{"compound": "bare Cu(111)", "system": "ordered monolayer of the alcohol C12H26O (R-OH → RO* + ½ H2, R = dodecyl), 5.21 molecules per nm², 2 per cell", "method": "rev-vdW-DF2", "N_gauche in the tails [per cell]": 0, "average number of bonds to the surface [per molecule]": 3, "average length of the bonds between the molecule's oxygen and surface copper [Å]": 2.07}